* orthorhombic intermetallic Y2Ru2Al (No. 71): r2SCAN F_vib including zero-point energy at 50 K 27 meV per atom, F_vib including zero-point energy at 100 K 22 meV per atom, F_vib including zero-point energy at 200 K 1 meV per atom, F_vib including zero-point energy at 298 K -32 meV per atom, F_vib including zero-point energy at 600 K -176 meV per atom, F_vib including zero-point energy at 1000 K -427 meV per atom
* tetragonal titanium platinum aluminum antimonide Ti2Pt2AlSb (No. 122), at a temperature of 600 K: r2SCAN phononic part of the thermal conductivity for heat flow along the crystallographic a axis 7.4 W/(m·K), κph ∥ b 7.4 W/(m·K), c-axis lattice thermal conductivity 7.0 W/(m·K)